Computed values

single Si vacancy in the near-interface region of Si₃N₄ on (001)-oriented Si, depth 1.2 Å in Si (interface 1), 2 N + 2 Si coordination
functional: r²SCAN
remark: one site in one model; the defect moves or rebonds away from this site; includes a wider rearrangement of the stack; its rebonding leaves an atom further out short of a bond; the same calculation in HSE06 missed its lab check
transition level above valence band of Si (0/-1): 0.65 eV